Computed values

Within r2SCAN with HSE06 band edges, Pb on Bi's site in Ba2BiTaO6 [C2/m] (in the growth that favours it most) (remark: The perfect crystal gains by a distortion that a defect or a carrier set off in another calculation, so it is probably unstable at 0 K, and these numbers are for the undistorted form) is found to have a formation energy for EF in the middle of the band gap of -0.41 eV.
γ-InSe [R3m, No. 160] was studied in r2SCAN+rVV10 with HSE06 band edges, where its p-type pinning level above the valence band edge equals -0.37 eV and its n-type doping limit below the CBM equals -0.70 eV.
Within r2SCAN+rVV10, the LaScC (0 1 3) surface [Pmmn, No. 59] (terminated by La over Sc and C) is found to have an isotropic surface stress f (tensile positive) of 0.3 N/m.
Within r2SCAN, hexagonal perovskite Ba5Ta4O15 is found to have an E_above_hull of 0.0 meV per atom, a cohesive energy of 6.84 eV atom⁻¹, a mass per unit volume of 7.94 g cm⁻³ and a formation energy per atom including spin-orbit coupling of -3.312 eV atom⁻¹.
Within CCSD(T) embedded in RPA+, diffusion of interstitial Ru in zinc-blende BN (+1 charge state, unpaired electrons: 1) (remark: this method missed its lab check) is found to have a barrier to long-range migration in 3D of 2.25 eV.
Within r2SCAN, V4CP2 [P-62m] is found to have a ΔEf of -0.9 eV atom⁻¹.
Within r2SCAN, the AgZnPO4 (0 2 1) surface [P2_1/c, No. 14] (terminated by ZnO over AgO2) is found to have a surface energy γ of 0.6 J m⁻².
Within r2SCAN with HSE06 band edges, C incorporated on the As sublattice in Zn2SnSiAs4 [I-4, No. 82] (under the most favorable growth conditions for the defect) is found to have an E_form at the VBM (q = 0) of 2.90 eV and an E_form at the VBM (q = -1) of 2.93 eV.
A neutral Ti vacancy in BaSrTi2O6 [I4mm] (Ti-rich) was studied in r2SCAN, where its E_form equals 13.9 eV.
The (100) surface of CaB2O(OH)6·2H2O [P-1] (ending in H over O) was studied in r2SCAN+rVV10, where its calculated Eg(surface) equals 5.44 eV.
Within r2SCAN with HSE06 band edges, a Te-on-K antisite in K2TeO3 [P-3, No. 147] (Wyckoff site 1b, x = 0, y = 0, z = 0.5) is found to have a (+3/+1) CTL above the VBM of 1.46 eV, a (+3/+1) CTL below the CBM of 3.29 eV, a (+1/-1) CTL above the VBM of 2.40 eV, a (+1/-1) CTL below the CBM of 2.35 eV, a (-1/-2) CTL above the VBM of 3.72 eV and a (-1/-2) CTL below the CBM of 1.04 eV.
the C4H6Mn2O6 (0 1 0) surface [P2_1/c, No. 14] (terminated by O (out of H2O) over 2 H (out of H2O), O, C, Mn, C, HO, HO, C, Mn, C, O, H2O, H2O and O, from the bulk band edges) was studied in HSE06, where its ionization energy equals 5.5 eV.
Sb on Sn's site in Zn2SnO4 [P4122] was studied in DD-RSH-CAM, where its (+1/0) CTL above the VBM equals 4.78 eV and its (+1/0) CTL below the CBM equals 0.03 eV.
Within r2SCAN with HSE06 band edges, In vacancy in Ba2InNbO6 [Fm-3m] (in the growth that favours it most) is found to have an E_form at the VBM (q = 0) of 4.38 eV and an E_form at the VBM (q = -3) of 8.15 eV.
Within r2SCAN, the AuInO2 (01-12) surface [R-3m, No. 166] (terminated by O over AuIn, from the bulk band edges) is found to have an electron affinity (EA) of 4.9 eV.
Within HSE06, the BaSr2V2O8 (10-11) surface [R-3m, No. 166] (terminated by a half-occupied layer of Ba over Sr, from the bulk band edges) is found to have an electron affinity (EA) of 0.3 eV.
Within r2SCAN, the Ca2HfSnN4 (1 1 1) surface [P2/m, No. 10] (terminated by 2 N over Ca2HfSn, from the bulk band edges) is found to have an electron affinity (EA) of 2.2 eV.
Within r2SCAN+rVV10, AcH2Br [P-3m1, No. 164] is found to have a V/N of 21 Å^3/atom.
Within HSE06, the (100) surface of Mg6HfS8 [Fm-3m] (ending in Mg4S4 over Mg2HfS4, from the bulk band edges) is found to have an electron affinity (EA) of 2.7 eV.
A random substitutional alloy of (BixSb1−x)2Te3 (x = 0.6335) [R-3m, No. 166] was studied in r2SCAN+rVV10, where its V/N equals 34 Å^3/atom.
the Fe7Al2 (0001) surface [P-3m1, No. 164] (terminated by Fe over Fe and Fe and, on the other side, terminated by Al over Fe) was studied in r2SCAN, where its mean surface energy γ equals 2.49 J m⁻² and its average tensile surface stress (τ11 + τ22)/2 equals 2.0 N/m.
Within r2SCAN, the LaV3O9 (0 0 1) surface [P2_1/m, No. 11] (terminated by 2 O over VO) is found to have a surface energy γ of 0.4 J m⁻².
Within r2SCAN+rVV10 with HSE06 band edges, Gd incorporated on the Cu sublattice in Cu6NbVTe8 [P-42m, No. 111] (2g site at (0, 0, 0.25)) (remark: further charges may be stable) is found to have a number of unpaired spins in the +2 charge state (4f electrons not counted) of 0.00 and a number of unpaired spins in the +1 charge state (4f electrons not counted) of 1.
the Ti2Te3 (1 0 -2) surface [P2_1/m, No. 11] (terminated by Te over Te, Ti and Ti) was studied in r2SCAN+rVV10, where its workfunction equals 4.8 eV.
Within r2SCAN, the (001) surface of Ba2Pd3AgIn4 [P-4m2] (ending in half a plane of Ba over Pd) is found to have a workfunction of 2.1 eV.
Within r2SCAN, the (100) surface of GdRhIn2 [Cmcm] (ending in GdRhIn2 over GdRhIn2) is found to have an isotropic surface stress f (tensile positive) of 1.6 N/m.
Within r2SCAN, the IrO3 (0001) surface [P6_322, No. 182] (terminated by a half-occupied layer of O over Ir) is found to have a workfunction of 7.0 eV.
Within r2SCAN+U+rVV10, MnAlCl6 [C2, No. 5] is found to have a layer exfoliation energy of 12.1 meV/Å², an energy of exfoliation of 47 meV per atom, an ionisation energy of the monolayer of 7.38 eV and an electron affinity of the monolayer of 6.80 eV.
Within DD-RSH-CAM, Mg at an interstitial site in C-type Sc2O3 (remark: further charges may be stable) is found to have a ZPL energy for hole capture by the +1 charge state of 5.79 eV, a relaxation energy E_rel (hole capture, initial charge +1) of 1.13 eV, an average vibrational quantum for hole capture by a center of charge +1 of 65 meV, a lower bound to the Huang-Rhys S factor for hole capture at a centre in charge state +1 of 17.4, a classical hole capture barrier from the configuration coordinate diagram (initial charge +1) of 4.83 eV and an Eem (radiative h⁺ capture, initial charge +1) of 4.66 eV.
Within r2SCAN, the AuBe (1 1 0) surface [P2_13, No. 198] (terminated by Be over Be) is found to have a workfunction of 4.6 eV.
Within r2SCAN, the FeSi-type PtGa (1 0 0) surface (terminated by PtGa over PtGa) is found to have a Δz of surface Ga (positive away from the slab center) of -0.11 Å and a Δz of surface Pt (positive away from the slab center) of -0.23 Å.
the YTiGe (1 0 1) surface [I4/mmm, No. 139] (terminated by a half-occupied layer of Ti over Y) was studied in r2SCAN, where its workfunction equals 2.9 eV.